At the r²SCAN+rVV10 level, Ba₃CeS₇ (space group Imm2) shows a density of 4.25 g/cm³, an energy above competing phases of 6 meV/atom and a cohesive energy of 4.93 eV/atom.
According to r²SCAN+U, La₃MoO₆ (space group R3̄) has a density of 6.12 g/cm³ and an energy above competing phases of 45 meV/atom.
According to r2SCAN, bridgmanite (MgSiO3) (space group Pnma) has a density of 4.10 g/cm³, an energy above competing phases of 201 meV/atom and a cohesive energy of 5.85 eV/atom. Experiment gives it a density of 4.096 g/cm³ (perovskite).
According to r²SCAN+rVV10, BGaLi₂S₄ (space group I4̄) has a density of 2.68 g/cm³, an energy above competing phases of 14 meV/atom and a cohesive energy of 4.16 eV/atom.
At the r2SCAN level, As₄BaFe₄Na (space group Cmmm) shows a density of 5.50 g/cm³, an energy above competing phases of -4 meV/atom, a cohesive energy of 3.82 eV/atom and a states at Fermi level of 0.44 per eV per atom.
At the r²SCAN+rVV10 level, Cd₄HgO₅ (space group I4/m) shows a density of 9.23 g/cm³, an energy above competing phases of 35 meV/atom, a cohesive energy of 3.14 eV/atom and a states at Fermi level of 0.07 per eV per atom.
According to r2SCAN, IrO₄Y (space group P2₁/c) has a density of 7.88 g/cm³, an energy above competing phases of 11 meV/atom and a cohesive energy of 5.87 eV/atom.
At the r²SCAN+D4 level, GeScTe₄ (space group P1̄) shows a density of 4.99 g/cm³ and an energy above competing phases of 112 meV/atom.
According to r2SCAN, Pt₂Ti (space group Immm) has a density of 15.90 g/cm³, an energy above competing phases of 43 meV/atom, a cohesive energy of 6.27 eV/atom and a states at Fermi level of 0.56 per eV per atom.
At the r2SCAN level, CaGePd₅ (space group P4/mmm) shows a density of 9.11 g/cm³, an energy above competing phases of 32 meV/atom, a cohesive energy of 4.32 eV/atom and a states at Fermi level of 0.24 per eV per atom.
According to r²SCAN+rVV10, BiSb3Te6 (space group Pm) has a density of 6.65 g/cm³, an energy above competing phases of -4 meV/atom and a cohesive energy of 2.76 eV/atom.
At the r2SCAN level, HfPd2 (space group I4/mmm) shows a density of 12.87 g/cm³, an energy above competing phases of 9 meV/atom, a cohesive energy of 5.67 eV/atom and a states at Fermi level of 0.58 per eV per atom.